First-principles data

formula, space group, system, functional, computed direct band gap [eV], experiment
ferroelectric NaNO₂, -, at 10 GPa, HSE06@PBE, 4.237, NaNO2 (Imm2) at ambient pressure: optical gap = 3.14 eV (293 K)
Rb₂TeCl₄I₂, "I4/m, No. 87", -, HSE, 2.850, -